Calculations on a Ge_{Si} center in Cu₂SiTe₃ (Fdd2, no. 43) (1 out of 4) with r²SCAN yield a cell length a of 8.431 Å, a b-axis lattice constant of 25.24 Å, a c of 11.82 Å, an average of the 4 shortest interatomic distances from the doping site of 2.658 Å and a per-atom volume change ΔV/V_0 of 0.609 %.

With r²SCAN, we obtain for Ba₉Ge₄O (C2/m, no. 12) a cell length a of 19.08 Å, a b-axis lattice constant of 5.592 Å and a c of 13.49 Å.

With r²SCAN, we obtain for a Ge_{Ga} center (next to 2 As and 2 P) in Ga₃InPAs₃ (Amm2, no. 38) (1 out of 12) a cell length a of 4.065 Å, a b-axis lattice constant of 8.118 Å, a c of 11.51 Å, an average of the 4 shortest interatomic distances from the doping site of 2.535 Å and a per-atom volume change ΔV/V_0 of 1.012 %.

Calculations on L12 Cu₃Al with r²SCAN yield a cell length a of 3.644 Å, a ρ of 7.469 g/cm³, a mean NN distance of 2.577 Å and an average distance d_avg from Al to the 12 nearest atoms of 2.577 Å.

With r²SCAN, we obtain for a Sb_{Se} center (4-fold site) in ZnYCsSe₃ (Cmcm, no. 63) (1 out of 18) a cell length a of 4.173 Å, a b-axis lattice constant of 16.31 Å, a c of 10.96 Å, an average of the 4 shortest interatomic distances from the doping site of 2.864 Å and a per-atom volume change ΔV/V_0 of 1.696 %.

Calculations on HgCu₂GeS₂Se₂ (P1, no. 1) with r²SCAN yield a cell length a of 5.643 Å, a b-axis lattice constant of 5.659 Å, a c of 6.680 Å, a ρ of 6.006 g/cm³, a mean NN distance of 2.342 Å and an average distance d_avg from Ge to the 4 nearest atoms of 2.331 Å.

With r²SCAN, we obtain for a Se_{P} center in Cu₂PS₄ (I4̄2m, no. 121) (1 out of 8) a cell length a of 5.432 Å, a c of 9.232 Å, an average of the 4 shortest interatomic distances from the doping site of 2.243 Å and a per-atom volume change ΔV/V_0 of 0.227 %.

With HSE06, we obtain for a S_{O} center (site 4 of 4) in ZnK₂Si₂O₆ (C222₁, no. 20) (1 out of 24) a cell length a of 6.443 Å, a b-axis lattice constant of 9.712 Å, a c of 10.51 Å, a mean distance between the dopant and the closest atom of 2.086 Å and a per-atom volume change ΔV/V_0 of 2.770 %.

With r²SCAN, we obtain for WTa (P1̄, no. 2) a cell length a of 5.353 Å, a b-axis lattice constant of 5.598 Å and a c of 9.534 Å.

Calculations on a Si_{Al} center (site 2 of 2) in TiAl₄GeO₁₀ (Amm2, no. 38) (doped with 8.33% silicon) with r²SCAN yield a cell length a of 9.587 Å, a b-axis lattice constant of 3.561 Å, a c of 9.340 Å, an average of the 6 shortest interatomic distances from the doping site of 1.822 Å and a per-atom volume change ΔV/V_0 of -0.345 %.

Calculations on Ga₃CoTi₂ (P6₃/mmc, no. 194) with r²SCAN yield a cell length a of 5.041 Å, a c of 7.832 Å, a ρ of 7.011 g/cm³, a mean NN distance of 2.580 Å and a smallest interatomic separation of 2.450 Å.

Calculations on an Ir_{Zn} center in zinc aluminate spinel (1 out of 8) with r²SCAN yield a cell length a of 8.116 Å, an average of the 4 shortest interatomic distances from the doping site of 2.076 Å and a per-atom volume change ΔV/V_0 of 1.372 %.

Calculations on a Zn_{Ag} center in Bi₂Ag₃Rb₂Cs (R3̄m, no. 166) (1 out of 12) with r²SCAN yield a cell length a of 6.523 Å, a c of 23.65 Å, an average of the 2 shortest interatomic distances from the doping site of 2.654 Å and a per-atom volume change ΔV/V_0 of -0.011 %.

Calculations on a Cd_{Sb} center in Al₃Ti₁₀Sb₃ (P6̄2m, no. 189) (1 out of 6) with r²SCAN yield a cell length a of 7.863 Å, a c of 5.313 Å, an average of the 11 shortest interatomic distances from the doping site of 2.862 Å and a per-atom volume change ΔV/V_0 of -0.002 %.

With r²SCAN, we obtain for NbHf₃O (R3̄m, no. 166) a cell length a of 6.264 Å, a c of 7.678 Å, a ρ of 12.30 g/cm³, a mean NN distance of 2.399 Å and an average distance d_avg from Nb to the 12 nearest atoms of 3.133 Å.

Calculations on an O_{N} center (site 1 of 3) in Nb₅ZrN₆ (P6̄m2, no. 187) (1 out of 24) with r²SCAN yield a cell length a of 2.996 Å, a c of 16.78 Å, an average of the 6 shortest interatomic distances from the doping site of 2.264 Å and a per-atom volume change ΔV/V_0 of 0.119 %.

With r²SCAN, we obtain for a N_{O} center (6-fold site) in tetragonal strontium titanate (doped with 16.7% nitrogen) a cell length a of 5.544 Å, a c of 7.957 Å, an average of the 2 shortest interatomic distances from the doping site of 2.006 Å and a per-atom volume change ΔV/V_0 of 2.077 %.

With rVV10, we obtain for Ag substituting for Sn (next to 3 Br and 3 I) in Sn3Br2I4 (P-3m1) (1 in 12) a cell length a of 4.431 Å, a c of 20.21 Å, an average of the 6 shortest interatomic distances from the doping site of 3.028 Å and a per-atom volume change ΔV/V_0 of -2.476 %.

Calculations on a Si_{Co} center in ε-tricobalt nitride (1 out of 18) with r²SCAN yield a cell length a of 4.574 Å, a c of 4.256 Å, an average of the 2 shortest interatomic distances from the doping site of 1.784 Å and a per-atom volume change ΔV/V_0 of 1.171 %.

With r²SCAN, we obtain for a S_{P} center in NiMgP (P6₃/mmc, no. 194) (1 out of 8) a cell length a of 3.730 Å, a c of 7.385 Å, an average of the 3 shortest interatomic distances from the doping site of 2.168 Å and a per-atom volume change ΔV/V_0 of -0.124 %.

With r²SCAN, we obtain for Al₅RuTaTi (P4/mmm, no. 123) a cell length a of 3.807 Å and a c of 8.426 Å.

Calculations on MnCaCs₂F₆ (Fm3̄m, no. 225) with r²SCAN yield a cell length a of 8.832 Å.

With r²SCAN, we obtain for Pt substituting for Al (next to 6 Al and 8 Ru) in Ru2Al3 (I4/mmm) (6.67% Pt) a cell length a of 3.089 Å, a c of 14.29 Å, an average of the 14 shortest interatomic distances from the doping site of 2.802 Å and a per-atom volume change ΔV/V_0 of 0.839 %.

With r²SCAN, we obtain for Rh₄ZrHfMg₂ (P4/mmm, no. 123) a cell length a of 4.487 Å and a c of 6.351 Å.